Simulation summary

scalar-relativistic CCSD(T) run on an isolated pair of neutral He and Al atoms, lowest electronic state found, relative to the separate atoms (remark: not checked against measurements) finished: interaction energy (0.25 Å apart) = 429.9 eV, interaction energy (0.3 Å apart) = 301.9 eV, interaction energy (0.35 Å apart) = 224.7 eV, interaction energy (0.4 Å apart) = 174.2 eV, interaction energy (0.45 Å apart) = 137.0 eV, interaction energy (0.5 Å apart) = 107.9 eV
rev-vdW-DF2 run on CH3O on Ni/Si-terminated NiSi(111) (remark: this method missed its lab check) finished: formation energy (against CH4(g), H2O(g) and H2(g)) = -0.37 eV